DFT results

2×1 reconstruction of the clean Ge(001) surface, reaction GeH4(g) → GeH3* + H* (dissociative adsorption; GeH3 goes to the Ge atom and H to the Si atom) at the two atoms of one dimer (bare Ge and bare Si), surface cell area 2.56 nm²
functional: r²SCAN+rVV10
product-state bond length of the newly formed Ge–Ge bond: 2.43 angstrom
H-Si internuclear distance across the new bond in the optimized product structure: 1.49 angstrom

the gas-phase dissociation WOCl → WCl + O
functional: ωB97M-V//ωB97X-D3(BJ)
remark: not checked against measurements
bond cleavage energy at 0 K: 7.45 eV